DFT results

Q: What does transition-state theory on rev-vdW-DF2//r2SCAN+rVV10 (no better than guessing on published processes) give for the initial uptake of bis(ethylcyclopentadienyl)ruthenium after the inhibitor pyridine (100 Pa; a full layer wherever it stays) on clean (100) face of TiN versus amorphous Si$_3$N$_4$ carrying 4.3 NH$_2$ and 4.3 NH groups per square nanometer (precursor partial pressure 10 Pa) (remark: this method missed its lab check on sticking probabilities; first steps on ideal surfaces, not a film's selectivity; one patch of a glass that a learned potential made; the slab has a lower form; this approach missed its lab check on selectivity; uptake on Si3N4 is rough; uptake on TiN(100) may be too low)?
A: The log10(rate on TiN(100) / rate on Si$_3$N$_4$) at 150 °C is -75.4, the log10(rate on TiN(100) / rate on Si$_3$N$_4$) at 250 °C is -60.9 and the log10(rate on TiN(100) / rate on Si$_3$N$_4$) at 350 °C is -51.0.